Calculated properties

| formula | symmetry | theory | average interlayer spacing [angstrom] |
|---|---|---|---|
| HfSn2Se6 | No. 12 | PBE+D3(BJ) | 6.052 |